First-principles data

| Compound | Space group | Case | Method | Remark | Result | experiment |
|---|---|---|---|---|---|---|
| C16H20S2Si2 | P21/c, no. 14 | - | r2SCAN+rVV10 | - | m*_DOS (electrons) 3.3 m_0; electron effective density of states (Nc) at room temperature 1.5e+20 cm⁻³; spacing of the two lowest CBs 0.08 eV; hole mass 16 m_0; density of states effective mass of holes 13 m_0; Nv at room temperature 1.2e+21 cm⁻³ | - |
| Y3Ga5ZrO14 | P321, no. 150 | - | r2SCAN with spin–orbit coupling | - | spin splitting ΔEVB 3 meV; spin-orbit-induced spin splitting in the conduction band 0.00 meV | - |
| SiS2 | P21/c, no. 14 | - | r2SCAN+rVV10 | - | energy above the convex hull 0.0 meV/atom; cohesive energy 4.41 eV atom⁻¹; D_calc 2.18 g/cm3 | SiS2 (Ibam): cohesive energy 4.21 eV per atom (heats of formation), density 2020 kg/m³, or 2.02 g/cm³ (298 K) |
| Ca2Ni | Cmcm, no. 63 | - | r²SCAN | - | Ni–Ni nearest-neighbor distance 2.30 Å; NN Ca–Ni separation 2.88 Å | - |
| GaSnSbO6 | P-31c, no. 163 | - | r²SCAN | - | Pugh's ratio B/G 1.93; longitudinal acoustic velocity 7.21 km/s; sound velocity vT (shear mode) 3.99 km/s; mean acoustic wave velocity 4.45 km/s; Debye temperature 595 K; minimum lattice thermal conductivity 1.7 W/m·K | - |
| NiV2S4 | Fd-3m, no. 227 | - | r²SCAN | - | N(EF) 0.80 per eV per atom | - |
| SrCrF4 | I4/mcm, no. 140 | - | r2SCAN+U | - | valence band edge splitting ΔEv between spin channels 3.94 eV; fully spin-polarised energy range at the bottom of the conduction band 0.05 eV | - |
| BaRuZnP | P4/nmm | - | r²SCAN | - | λ at the reflectance dip 440 nm; R at the reflectance dip 34 % | - |
| ScPd2Ga2Sn | P-3m1, no. 164 | - | r²SCAN | metallic, and in good metals electrons carry most of the heat | Pugh's ratio B/G 8.13; longitudinal acoustic velocity 3.69 km/s; sound velocity vT (shear mode) 1.20 km/s; mean acoustic wave velocity 1.36 km/s; Debye temperature 156 K; minimum lattice thermal conductivity 0.50 W/m·K | - |
| PdIrO4 | P2/m | - | r²SCAN | - | E_form -0.72 eV atom⁻¹ | - |
| VW2B4 | Immm, no. 71 | - | r²SCAN | - | resistivity–mean free path product along the worst axis 15.1 ×10⁻¹⁶ Ω m² | - |
| Na3Np2TiS6 | C2/m, no. 12 | - | r²SCAN | - | energy above the convex hull 29 meV/atom; cohesive energy 4.65 eV atom⁻¹; D_calc 4.87 g/cm3; formation energy E_f calculated with spin–orbit coupling (SOC) -1.761 eV atom⁻¹ | - |
| Sr3GaSb3 | Cmce | - | r2SCAN+rVV10 shifted to the HSE06 gap | - | real part of the refractive index for E ∥ a at 589 nm 4.02; nb(589 nm) 3.83; refractive index along the c axis at 589 nm 3.64 | - |
| YTa6C3S6 | C2/m, no. 12 | - | r²SCAN | - | resistivity–mean free path product along the worst axis 202 ×10⁻¹⁶ Ω m² | - |
| RuPt7 | Fm-3m, no. 225 | - | r²SCAN | - | magnitude of the Ru spin magnetic moment with spin-orbit coupling 1.68 μ_B | - |
| NaCa2CrCl8 | P2/m | - | r2SCAN+U+rVV10 | - | energy above the convex hull 54 meV/atom; D_calc 2.46 g/cm3 | - |
| Ti6CoSn2 | P-62m | - | r²SCAN | - | average QTAIM atomic volume of Ti 13.1 Å³; average QTAIM atomic volume of Co 21.4 Å³; average QTAIM atomic volume of Sn 28.8 Å³ | - |
| BaCuScSe3 | Cmcm, no. 63 | - | r2SCAN shifted to the HSE06 gap | - | calculated E_onset − Eg 0.70 eV; direct-transition absorption onset at α = 10 × 10⁴ cm⁻¹ 2.87 eV; direct absorption coefficient at 589 nm 0.83 per μm; ideal solar cell efficiency for a 0.5 μm thick absorber with direct absorption only 16.0 % | - |
| La2AgC2 | C2/c, no. 15 | - | r²SCAN | - | unscreened Drude plasma energy 2.44 eV; smallest principal Drude plasma energy ħω_p 1.78 eV; lowest plasmon energy 12.32 eV; plasmonic FOM (−Re ε/Im ε) at 633 nm 0.09; opaque-surface solar absorptance α_sol 52 %; visible transmittance T_vis at a film thickness of 10 nm 42 % | - |
| Tm2Si2O7 | P-1 | - | r2SCAN shifted to the HSE06 gap | - | n(589 nm) at 36° from c 1.77; real part of the refractive index at 589 nm with the electric field 17° off the b axis 1.78; principal refractive index at 589 nm (39° from a) 1.80 | - |
| Zr6RhTe2 | P-62m, no. 189 | - | r²SCAN | metallic, and in good metals electrons carry most of the heat | Pugh's ratio B/G 2.01; longitudinal acoustic velocity 5.14 km/s; sound velocity vT (shear mode) 2.81 km/s; mean acoustic wave velocity 3.14 km/s; Debye temperature 335 K; minimum lattice thermal conductivity 0.77 W/m·K | - |
| Y2InNpO8 | Cmmm, no. 65 | 237Np Mössbauer resonance | r²SCAN | - | isomer shift (IS) at the Np site relative to NpAl2 -82 mm/s; electric quadrupole interaction parameter eQV_zz for neptunium 64.82 mm/s; principal component of the electric field gradient at the neptunium site 33.1 ×10²¹ V/m²; EFG asymmetry (Np) 0.86 | - |
| Rb3LaNp2Te6 | C2/m | - | r2SCAN+rVV10 shifted to the HSE06 gap | - | zero-frequency electronic refractive index 2.43; electronic part of the relative permittivity (εel) 5.90; refractive index at a wavelength of 589 nm 2.93; double refraction at long wavelengths 0.256; 589 nm birefringence 0.828; direct-transition absorption onset at α = 1 × 10⁴ cm⁻¹ 2.04 eV | - |
| Ta6NbW5 | Immm, no. 71 | - | r²SCAN | - | absorption cross section per particle volume (C_abs/V) for a small sphere immersed in water, 400 to 700 nm 14 μm²/μm³; absorption cross section per particle volume (C_abs/V) for a small sphere immersed in water, 700 to 1350 nm 4.9 μm²/μm³ | - |